TaNb2Mo4 (R3m) | PET-OMAD-S (machine-learned potential) | elastic constant C11: 282.7 GPa | elastic constant C12: 157.5 GPa | elastic constant C13: 159.8 GPa | elastic constant C33: 319.3 GPa | elastic constant C44: 7.71 GPa
Al$_4$Fe$_3$ (I4/mmm, no. 139) | DFT (r2SCAN) (remark: doubtful: the cell is unstable against strain in DFT) | elastic constant C11: 69.20 GPa | elastic constant C12: 147.7 GPa | elastic constant C13: 86.78 GPa | elastic constant C33: 181.6 GPa | elastic constant C44: 113.9 GPa
Pt$_7$V$_6$ (R-3m, no. 166) | DFT (PBEsol) (remark: doubtful: the cell is unstable against strain in DFT) | elastic constant C11: 423.1 GPa | elastic constant C12: 153.5 GPa | elastic constant C13: 120.4 GPa | elastic constant C33: 392.9 GPa | elastic constant C44: -60.74 GPa
COSe (R3m) | MACE-MPA-0+D3(BJ) (machine-learned potential) | elastic constant C11: 10.47 GPa | elastic constant C12: 8.22 GPa | elastic constant C13: 5.16 GPa | elastic constant C33: 21.50 GPa | elastic constant C44: 1.61 GPa
Ag (silver) (I4/mmm, no. 139) | DFT (PBEsol) (remark: doubtful: the cell is unstable against strain in DFT) | elastic constant C11: 105.8 GPa | elastic constant C12: 125.4 GPa | elastic constant C13: 113.5 GPa | elastic constant C33: 126.4 GPa | elastic constant C44: 61.93 GPa
SnPu (Fm-3m, no. 225) | hybrid DFT (HSE06) (remark: not the ground state; doubtful) | elastic constant C11: 108.4 GPa | elastic constant C12: -0.99 GPa | elastic constant C44: -22.09 GPa
VNbN (P4/nmm, no. 129) | hybrid DFT (HSE06) (remark: doubtful) | elastic constant C11: 502.6 GPa
Y2HfScZn12 (P-6m2) | MACE-MPA-0 (machine-learned potential) | elastic constant C11: 68.25 GPa | elastic constant C12: 73.58 GPa | elastic constant C13: 45.42 GPa | elastic constant C33: 142.6 GPa | elastic constant C44: 35.03 GPa